clean (1̄11)-oriented monoclinic HfO₂ surface, C atom (in C3H5O2; bonded to 2 O and C) of reacted EtCOOH (split into C3H5O2 (on Hf) and H (on O)), coverage 0.76 × 10¹⁴ cm⁻² | PBEsol ΔSCF on r2SCAN+rVV10 geometries (remark: not checked against measurements; other products may be lower; less sure, as electrons probably drifted into a level that the hole pulls down) | core-level C 1s binding-energy shift relative to C bonded to 2 O and C in gaseous EtCOOH -1.21 eV
α-cristobalite SiO₂ (101) with silanol number α_OH = 4.9 nm⁻² (single silanols), C atom (in C13H17HfO4; bonded to H, 2 C and Hf; C-C 1.41 to 1.42 Å, C-Hf 2.53 Å; one of 4 alike) of the adsorbed product of the step O-Hf(MeCp)2(OMe)* + O3 → O-Hf(MeCp)(OMe)(MeCpO3)* (earlier: Hf(MeCp)2Me(OMe) binds at O-H and loses Me as CH4), coverage 0.61 × 10¹⁴ cm⁻² | HSE06 ΔSCF on r2SCAN+rVV10 geometries (remark: not checked against measurements; the product may have lower forms) | core-level C 1s binding-energy shift (relative to C bonded to H, 2 C and Hf in gaseous Hf(MeCp)2Me(OMe), a mean over 4 such atoms) 0.56 eV
bare InP(110) surface, C atom (in C2H6Al; bonded to 3 H and Al; C-Al 1.98 Å) of the adsorbed product of the step AlMe3 → AlMe2* + Me*, coverage 0.68 × 10¹⁴ cm⁻² | HSE06 ΔSCF on r2SCAN+rVV10 geometries (remark: not checked against measurements; the product may have lower forms) | C 1s binding energy shift relative to C bonded to 3 H and Al in gas-phase trimethylaluminum -0.94 eV
AlN(0001) with a 3:4 ratio of adsorbed F to top-layer Al, C atom (bonded to 3 H and Ga, and to Al of the surface; C-Ga 2.10 Å, C-surface Al 2.08 Å) of intact adsorbed GaMe3, coverage 1.00 × 10¹⁴ cm⁻² | r2SCAN ΔSCF on r2SCAN+rVV10 geometries (remark: not checked against measurements; the slab has an unscreened polarization field; at best metastable, as a reacted form is lower; a bond of the surface opens) | ΔE_B(C 1s) relative to gas-phase TMGa (C bound to 3 H and Ga) 0.20 eV | initial-state C 1s CLS vs. C bonded to 3 H and Ga in gas-phase GaMe3 1.57 eV | ΔE_FS(C 1s) vs. C(3 H, Ga) in GaMe3(g) -1.37 eV
Ir(111)-(2×2) with 0.25 ML of O in fcc sites, C atom (bonded to 3 H and Si; one of 3 alike) of intact adsorbed SiMe3F, coverage 0.98 × 10¹⁴ cm⁻² | PBEsol ΔSCF on r2SCAN+rVV10 geometries (remark: not checked against measurements; the hole is probably overscreened in this small cell) | core-level C 1s binding-energy shift (relative to C bonded to 3 H and Si in gaseous SiMe3F, after adding the adsorbate-free surface's work function) -0.52 eV
bare NiSi(010), in the setting Pnma, whose b is the shortest axis, C atom (bonded to O and Cr; one of 5 alike) of intact adsorbed Cr(CO)6, coverage 0.89 per nm² | PBEsol ΔSCF on r2SCAN+rVV10 geometries (remark: not checked against measurements; the thin slab distorts; the surface is metastable, as it has a lower form; at best metastable, as a reacted form is lower; a charge-transfer final state, so the main line may lie higher) | C 1s CLS with the bare substrate's work function added, vs. gaseous Cr(CO)₆ (C site bonded to O and Cr) -2.73 eV
Ru(0001) with one hcp-bound O atom per four top-layer Ru atoms (2×2 periodicity), C atom (bonded to 3 F, and to Ru of the surface) of intact adsorbed CF3, coverage 0.99 × 10¹⁴ cm⁻² | PBEsol ΔSCF on r2SCAN+rVV10 geometries (remark: not checked against measurements) | C 1s BE shift from C with 4 bonded H neighbors in CH₄ vapor (WF of the adsorbate-free surface added) 3.43 eV
F-covered Si(100)-p(2×1) with all dimers doubly occupied (one F per dimer Si), C atom (bonded to H and 2 C; one of 3 alike) of intact adsorbed pyridine, coverage 0.85 × 10¹⁴ cm⁻² | PBEsol ΔSCF on r2SCAN+rVV10 geometries (remark: not checked against measurements; at best metastable, as a reacted form is lower; less sure, as electrons probably drifted into a level that the hole pulls down) | shift in C 1s binding energy relative to C with H and 2 C neighbours in gas-phase pyridine, averaged over 3 such atoms 0.77 eV
dimerized (100) surface of Si₀.₅Ge₀.₅ with (2×1) periodicity and one hydrogen atom adsorbed on each dimer atom, C atom (in C5H5Mg; bonded to H, 2 C and Mg; one of 5 alike) of the adsorbed product of the step Si-H* + MgCp2 → Si-Mg(C5H5)* + CpH, coverage 0.82 × 10¹⁴ cm⁻² | PBEsol ΔSCF on r2SCAN+rVV10 geometries (remark: not checked against measurements; one random arrangement of the alloy; the product may have lower forms) | C 1s BE shift from Cp2Mg vapor (reference atom: C bonded to H, 2 C and Mg) -0.60 eV
clean (110) surface of molybdenum, C atom (bonded to 3 H and N; one of 6 alike) of intact adsorbed ZrCp(NMe2)3, coverage 0.89 × 10¹⁴ cm⁻² | PBEsol ΔSCF on r2SCAN+rVV10 geometries (remark: not checked against measurements) | C 1s XPS chemical shift vs. C bonded to 3 H and N in gas-phase CpZr[N(CH3)2]3 (adsorbate-free surface work function added) -0.52 eV
hydroxylated wurtzite ZnO(101̄0) bearing terminal OH, bridging OH and H₂O at 3.0, 3.0 and 3.0 per nm² respectively, C atom (in C5HF6O2; bonded to 3 F and C; one of 2 alike) of reacted hexafluoroacetylacetone (enol) (split into C5HF6O2 (on Zn) and H (on O)), coverage 0.75 × 10¹⁴ cm⁻² | PBEsol ΔSCF on r2SCAN+rVV10 geometries (remark: not checked against measurements; other products may be lower) | core-level C 1s binding-energy shift relative to C bonded to 3 F and C in gaseous Hhfac, a mean over 2 such atoms -1.73 eV
bare, unpassivated (0001) surface of the α polymorph of Al₂O₃, C atom (bonded to O and Co; C-O 1.17 Å, C-Co 1.74 Å; one of 2 alike) of intact adsorbed dicobalt hexacarbonyl tert-butylacetylene, coverage 0.73 × 10¹⁴ cm⁻² | r2SCAN ΔSCF on r2SCAN+rVV10 geometries (remark: not checked against measurements; a bond of the surface opens; less sure, as electrons probably drifted into a level that the hole pulls down) | core-level C 1s binding-energy shift (relative to C bonded to O and Co in gaseous CCTBA, a mean over 6 such atoms) -0.05 eV | final-state (screening) part of the C 1s shift (relative to C bonded to O and Co in gaseous CCTBA, a mean over 6 such atoms) -1.49 eV
bare (101̄0) β-Si₃N₄, C atom (in C2H3O2; bonded to 2 O and C) of reacted acetic acid (split into C2H3O2 (on Si) and H (on N)), coverage 0.76 × 10¹⁴ cm⁻² | r2SCAN ΔSCF on r2SCAN+rVV10 geometries (remark: not checked against measurements; other products may be lower; less sure, as electrons probably drifted into a level that the hole pulls down) | C 1s binding energy minus that of C bonded to 2 O and C in gaseous AcOH -0.59 eV | relaxation contribution to the C 1s chemical shift, referenced to carbon bonded to 2 O and one C in the free AcOH molecule -3.97 eV
clean (1̄11)-oriented monoclinic ZrO₂ surface, C atom (in C12H29N3Ta; bonded to 3 H and C; C-C 1.53 Å) of reacted Ta(NtBu)(NEt2)3 (split into C12H29N3Ta (on O and Zr) and C4H10N (on Zr)), coverage 0.56 × 10¹⁴ cm⁻² | HSE06 ΔSCF on r2SCAN+rVV10 geometries (remark: not checked against measurements; other products may be lower) | core-level C 1s binding-energy shift (relative to C bonded to 3 H and C in gaseous Ta(NtBu)(NEt2)3, C-C 1.53 Å) -0.11 eV
heterostructure of SiO₂ on 4H-SiC with (11̄00) substrate orientation, C atom (bonded to 4 Si at 1.84 to 1.91 Å; 3.2 Å from the defect's centre; 1.9 Å into the 4H-SiC from the interface) at a C vacancy (charge -2; 3.7 Å into the 4H-SiC from the interface) in a stack | r2SCAN ΔSCF on HSE06 geometries (remark: atoms' shifts narrowly missed their lab check; one small model of the interface) | defect-induced shift in the C 1s binding energy of the same atom -1.10 eV
clean (110) surface of tungsten, C atom (in C4H10O2P; bonded to 2 H and 2 C; one of 2 alike) of reacted BuPO3H2 (split into C4H10O2P (on W) and OH (on W)), coverage 0.67 × 10¹⁴ cm⁻² | RPBE ΔSCF on r2SCAN+rVV10 geometries (remark: not checked against measurements; other products may be lower) | core-level C 1s binding-energy shift (relative to C bonded to 2 H and 2 C in gaseous BuPO3H2, a mean over 2 such atoms, after adding the adsorbate-free surface's work function) -1.43 eV
hydroxylated rutile SnO₂(110) with 4.7 terminal and 4.7 bridging OH per nm², C atom (in C4H12N2Sn; bonded to 3 H and N; one of 4 alike) of the adsorbed product of the step O-H* + O-Sn(NMe2)3* → (O)2Sn(NMe2)2* + HNMe2 (earlier: Sn(NMe2)4 binds at O-H and loses NMe2 as HNMe2), coverage 0.78 × 10¹⁴ cm⁻² | PBEsol ΔSCF on r2SCAN+rVV10 geometries (remark: not checked against measurements; the product may have lower forms) | C 1s core-electron binding energy shift (ΔCEBE) relative to C attached to 3 H and one N in gaseous Sn(N(CH3)2)4 0.19 eV
bare CoSi2(111), ending in a Si-Co-Si trilayer, C atom (bonded to 3 H and N; one of 4 alike) of intact adsorbed Hf(NEtMe)4, coverage 0.91 per nm² | r2SCAN ΔSCF on r2SCAN+rVV10 geometries (remark: not checked against measurements) | core-level C 1s binding-energy shift (relative to C bonded to 3 H and N in gaseous Hf(NEtMe)4, a mean over 4 such atoms, after adding the adsorbate-free surface's work function) -0.11 eV | initial-state part of the C 1s shift (relative to C bonded to 3 H and N in gaseous Hf(NEtMe)4, a mean over 4 such atoms, after adding the adsorbate-free surface's work function) 1.92 eV | final-state (screening) part of the C 1s shift (relative to C bonded to 3 H and N in gaseous Hf(NEtMe)4, a mean over 4 such atoms, after adding the adsorbate-free surface's work function) -2.03 eV
clean (111) surface of palladium, C atom (in C6H5CoO; bonded to H, 2 C and Co; one of 5 alike) of the adsorbed product of the step CoCp(CO)2 → Co(C5H5)(CO)* + CO*, coverage 0.95 × 10¹⁴ cm⁻² | RPBE ΔSCF on r2SCAN+rVV10 geometries (remark: not checked against measurements; may be in another magnetic state; the product may have lower forms) | core-level C 1s binding-energy shift (relative to C bonded to H, 2 C and Co in gaseous CoCp(CO)2, after adding the adsorbate-free surface's work function) -1.67 eV
clean (0001) surface of cobalt, C atom (bonded to H, 2 C and Pt, and to Co of the surface; one of 2 alike) of intact adsorbed Pt(MeCp)Me3, coverage 1.19 × 10¹⁴ cm⁻² | r2SCAN ΔSCF on r2SCAN+rVV10 geometries (remark: not checked against measurements; at best metastable, as a reacted form is lower) | core-level C 1s binding-energy shift (relative to C bonded to H, 2 C and Pt in gaseous Pt(MeCp)Me3, a mean over 2 such atoms, after adding the adsorbate-free surface's work function) -0.59 eV | initial-state part of the C 1s shift (relative to C bonded to H, 2 C and Pt in gaseous Pt(MeCp)Me3, a mean over 2 such atoms, after adding the adsorbate-free surface's work function) 1.68 eV | final-state (screening) part of the C 1s shift (relative to C bonded to H, 2 C and Pt in gaseous Pt(MeCp)Me3, a mean over 2 such atoms, after adding the adsorbate-free surface's work function) -2.27 eV
bare GaAs(110) surface, C atom (bonded to 3 H and Al; C-Al 1.97 Å) of intact adsorbed AlMe2Cl, coverage 0.74 × 10¹⁴ cm⁻² | r2SCAN ΔSCF on r2SCAN+rVV10 geometries (remark: not checked against measurements) | C 1s XPS chemical shift vs. gas-phase Al(CH3)2Cl (its C bonded to 3 H and Al) -1.74 eV | initial-state effect on the C 1s BE shift relative to the C atom bonded to 3 H and Al in AlMe2Cl vapor 0.26 eV | screening (final-state) component of the C 1s XPS shift relative to C bonded to 3 H and Al in free Me2AlCl molecules -2.00 eV
fluorinated anatase TiO₂(101) slab with F densities of 5.2 nm⁻² (terminal) and 5.2 nm⁻² (bridging), C atom (bonded to H and 2 O) of intact adsorbed HCOOH, coverage 0.86 × 10¹⁴ cm⁻² | HSE06 ΔSCF on r2SCAN+rVV10 geometries (remark: not checked against measurements; less sure, as electrons probably drifted into a level that the hole pulls down) | C 1s core-electron binding energy shift (ΔCEBE) from C attached to H and 2 O in gaseous HCOOH 0.54 eV
La₂O₃(0001) (hexagonal, hydroxylated, 10.0 OH/nm²), C atom (in C7H11HfN; bonded to H, 2 C and Hf; one of 5 alike) of the adsorbed product of the step O-H* + O-Hf(C5H5)(NMe2)2* → (O)2Hf(C5H5)(NMe2)* + HNMe2 (earlier: HfCp(NMe2)3 binds at O-H and loses NMe2 as HNMe2), coverage 0.83 × 10¹⁴ cm⁻² | HSE06 ΔSCF on r2SCAN+rVV10 geometries (remark: not checked against measurements; one of several forms of this termination; the surface is metastable, as it has a lower form; the product may have lower forms; a little less sure, as it converged slowly) | shift in carbon 1s binding energy from that of carbon bonded to H, 2 C and Hf in gaseous cyclopentadienyltris(dimethylamido)hafnium -1.14 eV
gaseous formic acid (HCOOH), C atom (bonded to H and 2 O), one molecule in free space | all-electron r2SCAN ΔSCF on r2SCAN+rVV10 geometries | ΔE_B(C 1s) relative to C bound to 4 H in CH₄(g) 4.83 eV
C [Fd-3m], Co on C's site, charge +1, atom: C with 4 C at 1.51 to 1.55 Å, 2.6 Å from the defect | HSE06 ΔSCF on r2SCAN geometries (remark: such values missed their lab check; one k-point can split like atoms by about 0.3 eV) | ΔBE(C 1s) vs. defect-free bulk 0.85 eV
bare zinc-blende ZnS(110), C atom (bonded to 2 H, O and C) of intact adsorbed EtOH, coverage 0.82 × 10¹⁴ cm⁻² | HSE06 ΔSCF on r2SCAN+rVV10 geometries (remark: not checked against measurements) | shift in C 1s binding energy relative to C bonded to 2 H, O and C in gas-phase ethanol -0.30 eV
AlAs, (C_As–V_As) defect complex, charge 0, atom: C with 4 Al at 1.95 to 2.04 Å, part of the defect | HSE06 ΔSCF on r2SCAN geometries (remark: such values missed their lab check; one k-point can split like atoms by about 0.3 eV) | C 1s BE shift referenced to the carbon-on-arsenic defect with charge -1 0.45 eV
amorphous Ta₂O₅ with 4.7 OH groups/nm², C atom (in C4H13N2OTi; bonded to 3 H and N; C-N 1.47 Å; one of 2 alike) of the adsorbed product of the step O-Ti(NMe2)3* + H2O → O-Ti(NMe2)2(OH)* + HNMe2 (earlier: Ti(NMe2)4 binds at O-H and loses NMe2 as HNMe2), coverage 0.79 × 10¹⁴ cm⁻² | HSE06 ΔSCF on r2SCAN+rVV10 geometries (remark: not checked against measurements; one small patch, and a learned potential made the glass; the surface is metastable, as it has a lower form; the product may have lower forms) | C 1s core-level shift referenced to C with 3 H neighbours and one N neighbour in Ti(NMe2)4 vapour, averaged over 8 such atoms -1.22 eV
hydroxylated cubic bixbyite Y₂O₃(111) (3.1 bridging OH/nm²), C atom (in C2H6In; bonded to 3 H and In; C-In 2.17 Å) of the adsorbed product of the step O-H* + InMe3 → O-InMe2* + CH4, coverage 0.52 × 10¹⁴ cm⁻² | r2SCAN ΔSCF on r2SCAN+rVV10 geometries (remark: not checked against measurements; the product may have lower forms) | C 1s core-electron binding energy shift (ΔCEBE) from C attached to 3 H and one In in gaseous Me3In -1.67 eV | initial-state C 1s binding energy shift vs. C bonded to 3 H and In in gas-phase InMe3 -0.65 eV | relaxation contribution to the C 1s BE shift relative to C bonded to 3 H and In in the free InMe3 molecule -1.02 eV
bare Rh(111), C atom (bonded to 3 H and N; one of 6 alike) of intact adsorbed Al(NMe2)3, coverage 1.01 per nm² | PBEsol ΔSCF on r2SCAN+rVV10 geometries (remark: not checked against measurements) | core-level C 1s binding-energy shift (relative to C bonded to 3 H and N in gaseous Al(NMe2)3, after adding the adsorbate-free surface's work function) -0.49 eV
hydroxylated β-Ga₂O₃(010) at a terminal OH coverage of 5.8 nm⁻² and a bridging OH coverage of 5.8 nm⁻², C atom (in C6H6N; bonded to H and 2 C; one of 5 alike) of the adsorbed product of the step OH* + aniline → NHPh* + H2O, coverage 0.73 × 10¹⁴ cm⁻² | r2SCAN ΔSCF on r2SCAN+rVV10 geometries (remark: not checked against measurements; the product may have lower forms) | core-level C 1s binding-energy shift (relative to C bonded to H and 2 C in gaseous aniline, C-C 1.39 to 1.40 Å) -1.17 eV | initial-state part of the C 1s shift (relative to C bonded to H and 2 C in gaseous aniline, C-C 1.39 to 1.40 Å) -0.06 eV | final-state (screening) part of the C 1s shift (relative to C bonded to H and 2 C in gaseous aniline, C-C 1.39 to 1.40 Å) -1.11 eV
bare TiN(100), C atom (in C2H5; bonded to 2 H and C, and to Ti of the surface) of the adsorbed product of the step GaEt3 → GaEt2* + Et*, coverage 0.86 per nm² | r2SCAN ΔSCF on r2SCAN+rVV10 geometries (remark: not checked against measurements; the product may have lower forms) | C 1s CLS (reference: C bonded to 3 H and C in gas-phase Et3Ga, work function φ of the adsorbate-free surface added) -4.32 eV | initial-state part of the C 1s shift (relative to C bonded to 3 H and C in gaseous GaEt3, after adding the adsorbate-free surface's work function) -1.40 eV | final-state (screening) part of the C 1s shift (relative to C bonded to 3 H and C in gaseous GaEt3, after adding the adsorbate-free surface's work function) -2.92 eV